Calculated properties

formula  system  functional  remark  result
a-HfO2  reaction Hf-O + CH3OH → Hf-OCH3 + H-O of one molecule with one Hf-O bond, for one 2.17 Å bond chosen as representative, with 7 O around the Hf under attack and 4 Hf around the leaving O, at 101°, 106° and 130° to the bond  r²SCAN+rVV10  this method missed its lab check on reaction energies; a learned potential made the glass; other bonds change too; the search is unsure in glasses with a metal; the attacked bond doesn't fully break  ΔG_rxn (25 °C, each gas at 1 bar) 3.57 eV; ΔG_rxn (400 °C, each gas at 1 bar) 4.40 eV; ΔG_rxn (900 °C, each gas at 1 bar) 5.48 eV
hydrogenated amorphous silicon carbon nitride (SiCN:H) with 39 at.% H (model composition Si36N22C28H54)  reaction Si-C + HF → Si-F + H-C of one molecule with one Si-C bond, one representative 1.85 Å bond forming angles of 106°, 110° and 116° at C, with 1 H, 1 N and 2 C substituents on the attacked Si and 1 H and 3 Si on the leaving C  r²SCAN+rVV10  this method missed its lab check on reaction energies; the glass is a bond-switching model  ΔG_rxn (25 °C, each gas at 1 bar) 0.67 eV; ΔG_rxn (400 °C, each gas at 1 bar) 1.24 eV; ΔG_rxn (900 °C, each gas at 1 bar) 1.98 eV
amorphous SiO2 of ordinary density, built by bond switching  reaction Si-O + HF → Si-F + H-O of one molecule with one Si-O bond, at one 1.64 Å bond picked for a low product, with the attacked Si bonded to 4 O, and the leaving O to 2 Si at an angle of 143° to the bond  r²SCAN+rVV10  this method missed its lab check on reaction energies; the glass is a bond-switching model  ΔG_rxn (25 °C, each gas at 1 bar) -0.76 eV; ΔG_rxn (400 °C, each gas at 1 bar) -0.19 eV; ΔG_rxn (900 °C, each gas at 1 bar) 0.53 eV
amorphous SiBCN with 8% H (modelled as Si28B24N54C8H10)  reaction B-C + HF → B-F + H-C of one molecule with one B-C bond, at one 1.61 Å bond picked as typical, with the attacked B bonded to 2 N and 1 C, and the leaving C to 1 B and 3 Si at angles of 102°, 110° and 132° to the bond  r²SCAN+rVV10  this method missed its lab check on reaction energies; the glass is a bond-switching model; this glass's gap and easiest reactions may be those of defects  ΔG_rxn (25 °C, each gas at 1 bar) -0.58 eV; ΔG_rxn (400 °C, each gas at 1 bar) -0.01 eV; ΔG_rxn (900 °C, each gas at 1 bar) 0.73 eV
a-ZrO2  reaction Zr-O + H2 → Zr-H + H-O of one molecule with one Zr-O bond, bond selected as typical, Zr–O distance 2.13 Å, first shell of 6 O for the attacked Zr and 3 Zr for the leaving O, Zr–O–Zr angles involving the bond 110°, 143°  r²SCAN+rVV10  this method missed its lab check on reaction energies; a learned potential made the glass; other bonds change too; the search is unsure in glasses with a metal; the attacked bond doesn't fully break  ΔG_rxn (25 °C, each gas at 1 bar) 2.13 eV; ΔG_rxn (400 °C, each gas at 1 bar) 2.63 eV; ΔG_rxn (900 °C, each gas at 1 bar) 3.32 eV
a-HfSiO4  reaction Si-O + H2 → Si-H + H-O of one molecule with one Si-O bond, site selected as typical, Si–O distance 1.62 Å, first shell of 4 O for the attacked Si and 2 Si for the leaving O, Si–O–Si = 133°  r²SCAN+rVV10  this method missed its lab check on reaction energies; a learned potential made the glass; other bonds change too; the search is unsure in glasses with a metal  ΔG_rxn (25 °C, each gas at 1 bar) 1.83 eV; ΔG_rxn (400 °C, each gas at 1 bar) 2.29 eV; ΔG_rxn (900 °C, each gas at 1 bar) 2.90 eV
a-Hf2Si2O5N2  reaction Hf-N + HF → Hf-F + H-N of one molecule with one Hf-N bond, attack on Hf bonded to 5 O and 1 N, cleaving one typical 2.21 Å bond to N that carries 1 Si and 3 Hf, at 99°, 104° and 120° to that bond  r²SCAN+rVV10  this method missed its lab check on reaction energies; a learned potential made the glass; other bonds change too; the search is unsure in glasses with a metal; the molecule splits at another bond first; the attacked bond doesn't fully break  ΔG_rxn (25 °C, each gas at 1 bar) -0.17 eV; ΔG_rxn (400 °C, each gas at 1 bar) 0.44 eV; ΔG_rxn (900 °C, each gas at 1 bar) 1.23 eV
a-Si:H supercell of composition H12Si108 (hydrogen atomic fraction 10%)  reaction Si-H + H2 → Si-H + H2 of one molecule with one Si-H bond, at one 1.49 Å bond picked as typical, with the attacked Si bonded to 1 H and 3 Si, and the leaving H to 1 Si  r²SCAN+rVV10  this method missed its lab check on reaction energies; a learned potential made the glass; some cells of the glass have a lower form; an exchange, so it measures only a rearrangement of the glass  Gibbs free energy of reaction at 25 °C with the byproduct released to the gas phase and each gas at 1 bar 0.00 eV; Gibbs free energy of reaction at 400 °C with the byproduct released to the gas phase and each gas at 1 bar 0.00 eV; Gibbs free energy of reaction at 900 °C with the byproduct released to the gas phase and each gas at 1 bar 0.00 eV